Compound  Symmetry  System  Functional  Result
CdAlSbTe  Pmm2  -  r2SCAN+rVV10  V/N 31.7 Å³ per atom
VS  P63/mmc  interstitial O  r2SCAN meta-GGA  binding energy of an extra oxygen atom to the host lattice 0.47 eV; excess volume of the cell with one added O atom over the pristine cell 9.7 Å^3; total magnetic moment of the cell with one extra O atom relative to the pristine cell 0.00 μ_B
Co3Al2B2  Cmmm  -  r2SCAN+rVV10  formation energy from the elements -0.35 eV atom⁻¹
double perovskite Pb$_2$MgTeO$_6$  Fm$\bar{3}$m  -  r2SCAN meta-GGA  theoretical density 8.64 g/cm³; ΔE vs. competing phases 6 meV/atom; cohesive energy E$_c$ 4.28 eV atom⁻¹
InGa$_5$N$_6$  P3m1  -  r2SCAN meta-GGA  bulk modulus B 184 GPa
SrTi$_2$O$_5$  Cmcm  -  DD-r2SCANH with spin-orbit coupling  theoretical bandgap energy 4.44 eV
Ti16SiC8As7  P-6m2  -  r2SCAN meta-GGA  rigidity modulus 90 GPa; elastic modulus 231 GPa
Na$_3$AgSn$_2$O$_6$  C2/m  -  HSE06 hybrid DFT  magnetic moment per atom 0.00 μB per atom